Calculated properties

Calculations on YTiPt (space group P$\bar{6}$2m, #189) with DFT-r2SCAN yield a calculated density of 8.909 g/cc, an average nearest-neighbour interatomic distance of 2.709 angstrom, a unit-cell edge length a of 6.806 angstrom, a lattice parameter c of 4.625 angstrom and an average distance from Y to its 15 nearest neighbors of 3.292 angstrom.
Calculations on LiZr$_{2}$N$_{3}$ (space group P$\bar{3}$m1, #164) with DFT-r2SCAN yield a calculated density of 5.399 g/cc, an average nearest-neighbour interatomic distance of 2.205 angstrom and an average distance from Zr to its 6 nearest neighbors of 2.244 angstrom.
Calculations on In₆Cu₄IrCo (space group C2/m, #12) with DFT-r2SCAN yield a calculated density of 10.17 g/cc, an average nearest-neighbour interatomic distance of 2.711 angstrom, a unit-cell edge length a of 13.54 angstrom, a cell length b of 4.507 angstrom, a lattice parameter c of 7.813 angstrom and a ∠(a, c) of the conventional cell of 125.2 °.
With DFT-HSE06, we obtain for Ag$_{2}$SiSeTe$_{2}$ (space group Cmc2$_{1}$, #36) a calculated density of 5.600 g/cc, an average nearest-neighbour interatomic distance of 2.512 angstrom, a unit-cell edge length a of 13.20 angstrom, a cell length b of 7.549 angstrom, a lattice parameter c of 6.878 angstrom and an average distance from Si to its 4 nearest neighbors of 2.431 angstrom.
Calculations on PbGe$_{3}$STe$_{2}$Se (space group Cm, #8) with DFT-PBEsol yield a calculated density of 6.583 g/cc, an average nearest-neighbour interatomic distance of 2.707 angstrom, a unit-cell edge length a of 14.06 angstrom, a cell length b of 4.094 angstrom, a lattice parameter c of 6.998 angstrom and a ∠(a, c) of the conventional cell of 97.63 °.
Calculations on Te (space group C2) with r2SCAN+D3(BJ) yield a calculated density of 6.165 g/cc, an average nearest-neighbour interatomic distance of 2.844 angstrom and an average distance from Te to its 2 nearest neighbors of 2.844 angstrom. In experiments on Te (metallic, P3121), the density is 6.25 g/cm³ (293 K).
With DFT-HSE06, we obtain for Zn$_{3}$CdSi$_{4}$As$_{8}$ (space group C2, #5) a calculated density of 4.772 g/cc, an average nearest-neighbour interatomic distance of 2.394 angstrom, a unit-cell edge length a of 8.051 angstrom, a cell length b of 10.95 angstrom, a lattice parameter c of 8.054 angstrom and a ∠(a, c) of the conventional cell of 90.02 °.
Calculations on Sr$_{2}$PdAu$_{5}$Ga$_{2}$ (space group P4mm, #99) with DFT-r2SCAN yield a calculated density of 10.65 g/cc, an average nearest-neighbour interatomic distance of 2.674 angstrom, a unit-cell edge length a of 6.422 angstrom, a lattice parameter c of 5.317 angstrom, an average distance between each Au atom and its closest neighbour of 2.554 angstrom and an average distance between each Pd atom and its closest neighbour of 2.397 angstrom.
With DFT-PBEsol, we obtain for Mn$_{4}$Co$_{8}$Sn$_{3}$Pb (space group Pm$\bar{3}$m, #221) a calculated density of 10.00 g/cc, an average nearest-neighbour interatomic distance of 2.549 angstrom, a unit-cell edge length a of 5.927 angstrom, an average distance from Sn to its 8 nearest neighbors of 2.555 angstrom and an average distance from Pb to its 8 nearest neighbors of 2.601 angstrom.
With DFT-PBEsol, we obtain for Au$_{4}$Ag$_{4}$GaSn (space group C2, #5) a calculated density of 13.51 g/cc, an average nearest-neighbour interatomic distance of 2.793 angstrom, a cell length b of 5.116 angstrom, an average distance from Ga to its 12 nearest neighbors of 2.892 angstrom and an average distance from Sn to its 12 nearest neighbors of 2.926 angstrom.
Calculations on Sn2SbTe3Se (space group C2) with DFT-r2SCAN yield a calculated density of 5.864 g/cc, an average nearest-neighbour interatomic distance of 2.908 angstrom, a unit-cell edge length a of 14.66 angstrom, a cell length b of 8.619 angstrom, a lattice parameter c of 10.26 angstrom and a ∠(a, c) of the conventional cell of 134.2 °.
Calculations on ZrTi2Re8Al (space group P3m1) with DFT-r2SCAN yield a calculated density of 14.43 g/cc, an average nearest-neighbour interatomic distance of 2.678 angstrom, a unit-cell edge length a of 5.175 angstrom, a lattice parameter c of 8.452 angstrom, an average distance from Ti to its 16 nearest neighbors of 3.055 angstrom and an average distance from Zr to its 16 nearest neighbors of 3.078 angstrom.